First-principles data

Crystal  Space group  System  Method  Remark  Result
L12 TiPt3  Pm-3m  -  r2SCAN  -  mean Fermi velocity 2.656 10⁵ m/s
L12 Cu3Pt  -  -1% biaxial strain in the (110) plane  HSE06  doubtful  mean Fermi velocity 8.248 10⁵ m/s
SnIn2  Fm-3m, cubic  on the lattice of In2Ge  LDA  -  mean Fermi velocity 9.553 10⁵ m/s
LaBi  P4/mmm  -  PBEsol+D3  doubtful  mean Fermi velocity 3.961 10⁵ m/s
gallium(II) sulfide (GaS)  P63/mmc, hexagonal  started as wurtzite  r2SCAN  -  mean Fermi velocity 6.817 10⁵ m/s
BiSnAu2  P-6m2, hexagonal  -  rMS-RPBEl  -  mean Fermi velocity 8.272 10⁵ m/s
Cd2Mn  P4/mmm, tetragonal  on the lattice of MnAl2  TM  doubtful  mean Fermi velocity 3.848 10⁵ m/s
arsenic monosulfide (AsS)  P63mc, hexagonal  -  rev-vdW-DF2  -  mean Fermi velocity 3.695 10⁵ m/s; energy relative to the C2/c structure 482.7 meV/atom
CdPd  Pm-3m, cubic  on the lattice of PdIn  MVS  doubtful  mean Fermi velocity 8.164 10⁵ m/s
In2CuAu  P-6m2, hexagonal  -  HISS  doubtful  mean Fermi velocity 11.95 10⁵ m/s
titanium (Ti)  P6/mmm, hexagonal  -0.5% uniaxial strain along [0001]  PBEsol  -  mean Fermi velocity 2.262 10⁵ m/s; energy relative to the unstrained cell 0.287 meV/atom; uniaxial stress, positive in tension -1.219 GPa
Heusler FeCo2Ge  Fm-3m  -1% biaxial strain in the (110) plane  LDA  -  mean Fermi velocity 1.825 10⁵ m/s; spin polarisation near the Fermi level -70.84 %; largest spin moment on one atom 2.632 μB
Au2CuIn  P4/mmm  on the lattice of Ni2CuIn  MGGAC  doubtful  mean Fermi velocity 13.43 10⁵ m/s
Cu3Au-type PtNi3  -  -  LDA  doubtful  mean Fermi velocity 2.297 10⁵ m/s
HgTe  P63/mmc  at 4 GPa  vdW-DF2  -  mean Fermi velocity 2.885 10⁵ m/s
TiC  P-6m2  on the lattice of MoC  WC  doubtful  mean Fermi velocity 2.953 10⁵ m/s
hexagonal close-packed platinum  -  -  PBEsol  doubtful  mean Fermi velocity 3.499 10⁵ m/s
B11 AgTi  P4/nmm, tetragonal  -  LAK  doubtful  mean Fermi velocity 4.626 10⁵ m/s
CuAu2Sb  P4/mmm, tetragonal  on the lattice of Au2CuBi  MS0  -  mean Fermi velocity 8.434 10⁵ m/s
PdZrSc2  P4/mmm, tetragonal  +1% biaxial strain in the (001) plane  r2SCAN  -  mean Fermi velocity 3.120 10⁵ m/s; energy relative to the unstrained cell 1.688 meV/atom; mean in-plane stress, positive in tension 1.302 GPa
L12 SnNi3  Pm-3m, cubic  +1% biaxial strain in the (001) plane  optB88-vdW  -  mean Fermi velocity 1.410 10⁵ m/s
NiTa  Pm-3m, cubic  -  MS2  doubtful  mean Fermi velocity 3.429 10⁵ m/s
PdAu3  I4/mmm, tetragonal  on the lattice of Au3Cu  PBEsol  doubtful  mean Fermi velocity 9.689 10⁵ m/s
IrBa  Cmcm, orthorhombic  -  OFR2  doubtful  mean Fermi velocity 3.927 10⁵ m/s